Simulation summary

thermal ALD of CoSi with dicarbonyl(cyclopentadienyl)cobalt(I), SiHCl₃ and H₂ dosed in that order onto the (100) face of CoSi terminated by both cobalt and silicon, doses: 10 Pa for 2 s then 100 Pa for 10 s then 100 Pa for 10 s, with 5 s purges / a mean-field microkinetic model on RPBE//rev-vdW-DF2 (worse than guessing on published processes) (remark: this model missed its lab check; growth from the precursor alone may be false; the model has no sink for the precursor's carbon, so any that stays limits growth; some by-products' volatility is assumed; self-limited growth) / net number of Co atoms deposited per unit area per cycle at 200 °C 0.24 atoms/nm² / net number of Si atoms deposited per unit area per cycle at 200 °C 0.23 atoms/nm²
thermal ALD of CoSi2 on Si-terminated CoSi2(111) from Co(Me-amd)2, then Si3H8, doses: 10 Pa for 2 s then 100 Pa for 10 s, with 5 s purges, Me-amd: N,N'-dimethylacetamidinate / a mean-field microkinetic model on RPBE//rev-vdW-DF2 (worse than guessing on published processes) (remark: this model missed its lab check; growth from the precursor alone may be false; the precursor already loosens a ligand as it lands; the model has no sink for the precursor's carbon, so any that stays limits growth; self-limited growth, off the film's composition) / net number of Co atoms deposited per unit area per cycle at 400 °C 1.6 atoms/nm² / net number of Si atoms deposited per unit area per cycle at 400 °C 1.4 atoms/nm²